DFT-r2SCAN gives LiHfOs2H6 (Fm-3m) a G of 34 GPa and a tensile modulus of 95 GPa. DFT-r2SCAN predicts that LiThIrSn (F-43m) has a ρ_calc of 11.37 g/cc, a signed distance to the hull of all other phases (positive above) of 88 meV/atom and an atomization energy per atom of 5.20 eV per atom.